In3Sn3Se8 in #166, neutral tin-on-selenium antisite (Sn_Se) (next to 2 In and 2 Sn), simulation box of 28 atoms / DFT-r2SCAN / mean outward relaxation of the nearest neighbours around the defect: 0.073 angstrom / maximum displacement of a host atom from its unrelaxed position: 1.159 angstrom
Mg4Au2In in R-3m, neutral Mg interstitial, 28-atom cell / DFT-HSE06 / electronic density of states near the Fermi level (within about 0.4 eV): 0.264 states/eV per atom
SrPb2F6 in Immm, (001) surface, 12.4 Å film / DFT-PBEsol / IP: 6.23 eV
PbTe2(100) surface in #58, 9.2 Å thick layer / MACE-MPA-0 (machine-learned potential) / surface energy σ: 0.25 J/m²
LiPrO2(001) surface in #14, 5.5 Å thick layer / DFT-PBEsol / surface energy σ: 0.84 J/m²
SrAsO3 in #12 / DFT-HSE06 / ρ_calc: 5.773 g/cm³ / average nearest-neighbor distance: 2.023 angstrom / lattice parameter a: 9.610 angstrom / b: 5.545 angstrom / unit cell dimension c: 5.575 angstrom / β angle of the conventional unit cell: 125.4 °
La2CoPtGe4 in #38 / DFT-HSE06 / electronic density of states near the Fermi level (within about 0.2 eV): 0.358 states/eV per atom
Na2Li2NpO5 in #8 / PBEsol+U (remark: doubtful: it includes the strain energy of another functional's geometry) / mixing energy relative to Na4NpO5 and Li4NpO5 in the I4/m structure: 26.23 meV per atom
Cs2NaTiF6 in Fm-3m, (110) surface, 9.3 Å film / DFT-r2SCAN / theoretical band gap Eg: 0.55 eV
Y3Co in Pnma, (001) surface, 9.3 Å film / DFT-HSE06 / electronic density of states near the Fermi level (within about 0.2 eV): 0.879 states/eV per atom
LaPdAuGe2(100) surface in #129, 4.4 Å thick layer / DFT-PBEsol / workfunction: 4.20 eV
Sc4Rh7Ge6 in Im-3m, Al substituting for Ge, 1 in 12 / r2SCAN+SOC / electronic density of states near the Fermi level (within about 0.4 eV): 0.425 states/eV per atom
FrMnO6At in #149, neutral native manganese interstitial (Mn_i), simulation box of 27 atoms / r2SCAN+rVV10 (remark: not the ground state) / total spin moment ms of the cell: 12.07 Bohr magnetons / largest atomic spin magnetic moment: 4.772 Bohr magnetons
Sr2Bi2O2Se3(010) surface in #12, 8.1 Å thick layer / DFT-PBEsol / IP: 4.51 eV
K2NaBi(10-10) surface in #194, 9.8 Å thick layer / HISS / EA: 2.33 eV
WTi2S6 in #162 / DFT (LDA) (remark: doubtful) / volume: 17.6 Å^3/atom
Mn3FeCo4 in #25 / DFT (LDA) (remark: doubtful: it includes the strain energy of another functional's geometry) / heat of formation: -0.06 eV per atom
La2Cu2Ga in P4/mbm, (101) surface, 5.2 Å film / optB86b-vdW / workfunction: 2.81 eV
Y2Rh3Si in #166, neutral rhodium-on-silicon antisite (Rh_Si), simulation box of 24 atoms / r2SCAN+rVV10 / electronic density of states near the Fermi level (within about 0.4 eV): 0.532 states/eV per atom
TiMoCN in #164, tin substitutional on titanium (Sn_Ti) (next to 6 N), 1/8 substitution / DFT-r2SCAN / substitution energy: 6.33 eV
AuSn3Sb(010) surface in #14, 8.9 Å thick layer / HSEsol (remark: doubtful: it includes the strain energy of another functional's geometry) / surface energy σ: 0.48 J/m²
Ba2CdAsBi in Cmc21 / DFT-HSE06 / theoretical widest gap in the density of states around EF: 0.444 eV / theoretical energy gap between occupied and unoccupied states: 0.444 eV
ordered Ga0.2Al0.8N(001) surface in #71, 21.7 Å thick layer / DFT-r2SCAN / EA: 3.13 eV
CoAu5, (101) slab, t_film ≈ 11 Å, surface ∥ parent {331}_cubic, outermost Au → Zn / DFT-PBEsol / workfunction: 4.65 eV
Ba4Sr3CaBi4 in I-42m / PET-OMat-S (machine-learned potential) / Debye temperature from elastic wave velocities: 142.0 K
half-Heusler TiPtGe, chromium substitutional on titanium (Cr_Ti), doped with 12.5% chromium / DFT-r2SCAN / lattice parameter a: 5.945 angstrom / average distance from the impurity site to the 4 nearest atoms: 2.562 angstrom / relative change in volume per atom: -0.222 %
BaSrGeO4 in P21/m, neutral Ba interstitial, 28-atom cell / DFT-HSE06 / maximum displacement of a host atom from its unrelaxed position: 1.302 angstrom
hexagonal perovskite Ba5Ta4O15 / DFT (LDA) (remark: doubtful: it includes the strain energy of another functional's geometry) / heat of formation: -3.54 eV per atom
copper germanide(10-11) surface in #194, 12.2 Å thick layer / vdW-DF2 (remark: doubtful: it includes the strain energy of another functional's geometry) / surface energy σ: 0.53 J/m²
rock-salt SrO in Fm-3m, Hf substituting for Sr, 1 in 16 / DFT-PBEsol (remark: doubtful) / total spin moment ms of the cell: 0.444 Bohr magnetons / largest atomic spin magnetic moment: 0.010 Bohr magnetons
Nb3B4 in #12, fluorine substitutional on boron (F_B) (9-fold site), 1/20 substitution / DFT-r2SCAN / lattice parameter a: 4.563 angstrom / b: 14.24 angstrom / unit cell dimension c: 3.164 angstrom / average distance from the impurity site to the 2 nearest atoms: 2.165 angstrom / relative change in volume per atom: 1.267 %
FeCo3Ge(001) surface in #63, 4.0 Å thick layer / DFT-HSE06 / electronic density of states near the Fermi level (within about 0.2 eV): 0.144 states/eV per atom / largest atomic spin magnetic moment: 3.424 Bohr magnetons